First-principles data

Within PET-OMat-S (machine-learned potential), Al2NP (R3m) is found to have a second-order elastic constant C44 of 54.83 GPa.

Within GFN1-xTB (tight binding), tetragonal B2PN (#115) is found to have a GH of 190.8 GPa, a Young's modulus (Voigt–Reuss–Hill average) of 450.6 GPa, a second-order elastic constant C11 of 512.4 GPa and a second-order elastic constant C12 of 48.33 GPa.

hexagonal MoNbTe4 (#187) was studied in DFT-r2SCAN, where its mean density of states in a window of roughly ±0.4 eV centred on EF equals 0.430 states/eV per atom.

Within RPBE, orthorhombic ordered Zr0.5Ti0.5O2(110) surface (#26) (10.8 Å thin film) is found to have an ionization energy of 7.14 eV.